Calculated properties

| Crystal | Space group | Case | Method | Remark | Result |
|---|---|---|---|---|---|
| HfRb4Te4 | I-42m | (110) face, 15.7 Å thick film | r2SCAN+SOC | doubtful: it includes the strain energy of another functional's geometry | surface energy per unit area 0.21 J m-2 |
| MoRuV | P4/nmm | substitutional Fe on the vanadium site (Fe_{V}), 1 out of 8 | r²SCAN | - | lattice parameter a 3.034 Å; lattice constant c 9.237 Å; mean dopant-site bond length (CN = 8) 2.647 Å; relative change in volume per atom -0.275 % |
| Al3RhTa2 | P6_3/mmc | - | GGA-PBEsol | - | DOS within ~0.4 eV of E_F 0.593 states/eV per atom |
| AuBaGe2 | Cmcm | (001) face, 8.9 Å thick film | r²SCAN | - | nearest-neighbor distance averaged over all atoms 2.753 Å; slab thickness between the outermost nuclei 7.052 Å; minimum atomic pair distance r_min 2.416 Å |